Computed values

Within r²SCAN on r²SCAN+rVV10 geometries, a surface Zn atom (bonded to 2 O and 2 F, and to O of the adsorbate; 2.6 Å below the adsorbate-free surface's top heavy atom) beside reacted acetylacetone (enol) (split into C5H7O2 (on Zn) and H (on O)) on fluorinated wurtzite ZnO(10-10), with 11.9 F per nm² (coverage 0.75 per nm²) (remark: the surface is metastable, as it has a lower form; other products may be lower) is found to have a Bader charge of Zn (ground state) of 1.40 e and a Bader charge of Zn (with the core hole, counting its charge) of 2.01 e.